Computed values

GGA-PBEsol gives MnTiSb (Pnma) (remark: without LO-TO splitting) a highest Γ-point phonon frequency of 284 cm^-1.
PET-OMat-S (machine-learned potential) predicts that Ni₆PdCo₅ (Cmmm) (remark: without LO-TO splitting) has a highest Γ-point phonon frequency of 267 cm^-1.
PET-OMat-S (machine-learned potential) gives Fe₄MoTa (P3̄m1) (remark: without LO-TO splitting) a highest Γ-point phonon frequency of 355 cm^-1.
PET-OMAD-S (machine-learned potential) predicts that Y₄Mg₅Ca (P4/mmm) (remark: without LO-TO splitting) has a highest Γ-point phonon frequency of 222 cm^-1.
GGA-PBEsol predicts that RhHfAs (Pnma) (remark: without LO-TO splitting) has a highest Γ-point phonon frequency of 265 cm^-1.
GGA-PBEsol gives CdSnHg2Se4 (Pmn21) (remark: without LO-TO splitting) a highest Γ-point phonon frequency of 180 cm^-1.
GGA-PBEsol predicts that GaPdSc (P6̄m2) (remark: without LO-TO splitting) has a highest Γ-point phonon frequency of 233 cm^-1.
MACE-MPA-0 (machine-learned potential) gives Zn₂Hg₂S₃Te (P3m1) (remark: without LO-TO splitting) a highest Γ-point phonon frequency of 294 cm^-1.
PET-MAD-S 1.6 (machine-learned potential) gives HfPd4Au4 (I4/mmm) (remark: without LO-TO splitting) a highest Γ-point phonon frequency of 174 cm^-1.
GGA-PBEsol predicts that Pd₈Rh (I4/mmm) (remark: without LO-TO splitting) has a highest Γ-point phonon frequency of 205 cm^-1.
vdW-DF-C09 predicts that SnInScF₆ (P3) (remark: without LO-TO splitting) has a highest Γ-point phonon frequency of 484 cm^-1.
rVV10 predicts that Mo2SSeTe2 (Cm) (remark: without LO-TO splitting) has a highest Γ-point phonon frequency of 366 cm^-1.